Calculated properties

Q: What does r2SCAN+rVV10 give for triclinic (NH4)2Zn2P6O18·8H2O (P-1, no. 2)?
A: The elastic modulus c44 is 21.6 GPa, the elastic modulus c55 is 15.3 GPa, the elastic modulus c66 is 15.5 GPa, the elastic modulus c14 is 0.6 GPa, the elastic modulus c15 is 1.5 GPa and the elastic modulus c16 is 10.1 GPa.

Task: estimate the r2SCAN result for tetragonal Ag1 Mg1 Y2 (P4/mmm, no. 123).
Answer: nearest-neighbour Y–Ag distance 3.21 Å and nearest-neighbour Y–Mg distance 3.21 Å